Simulation summary

* TiMo2Al (space group Fm-3m): r2SCAN volume per atom 15.4 A^3/atom
* Ta3N4 (space group I4/mmm): r2SCAN+rVV10, for the best-conducting or the mean polarisation (remark: above a zero of ε1 at 2.78 eV that is too damped to count) E_pl of the lowest plasmon mode (best-conducting or average polarization) 17.29 eV
* monoclinic copper germanium sulfide: Boltzmann equation in r2SCAN r2SCAN anisotropy ratio (max/min) of the lattice thermal conductivity κ_L at 300 K 1.1, κ_lat along the lowest-conductivity axis (T = 300 K, r²SCAN) 5.69 W/(m K), r2SCAN average phonon linewidth-to-frequency ratio at 300 K 3.5 %, direction-averaged lattice contribution to the thermal conductivity at 300 K from Boltzmann transport theory at the r2SCAN level 6.01 W/(m K); vs experiment: thermal conductivity 1.2 W/(m K) (polycrystal, 298 K)
* AuGaTe2 (space group Ibam): r2SCAN calculated density 7.10 g/cm3, ΔE vs. competing phases -18 meV/atom, cohesive energy of the solid 2.99 eV per atom
* ScAl6N7 (space group P63): r2SCAN magnetization M 0.00 μB per atom
* ordered In0.25Al0.75P (space group Pmn21): HSE06 computed E_g 2.42 eV
* Li7Sr3Mg3O3F13 (space group P4/nmm): r2SCAN bulk modulus K 84 GPa
* Ir5SiB2 (space group I4/mcm): PBEsol calculated density 17.65 g/cm3, ΔE vs. competing phases 300 meV/atom, DOS(E_F) 0.64 per eV per atom
* Mg2HgZnSe4 (space group I-42m): r2SCAN+rVV10 magnetization M 0.00 μB per atom
* Hf3Ti2TaN6 (space group Cm): r2SCAN computed E_g 0.00 eV
* ordered Sn0.5Ge0.5S (space group P21/m): r2SCAN+rVV10 modulus of rigidity (G) 23 GPa, E-modulus 55 GPa
* Ba2PtO3 (space group Immm): r2SCAN magnetization M 0.00 μB per atom
* Sc4Ru2ZnAl (space group P4/mmm): r2SCAN volume per atom 17.4 A^3/atom
* MgRhIrS4 (space group Imma): r2SCAN formation energy -0.85 eV per atom
* praseodymium borate (space group P21/m): HSE06 (remark: 4f moments left out) magnetization M 0.00 μB per atom
* FeAlV2O8 (space group P-1): r2SCAN+U maximum local magnetic moment 3.93 μ_B, magnetisation μ_0M 0.00 T, lowest energy among non-FM spin configurations, referenced to FM -7 meV per magnetic atom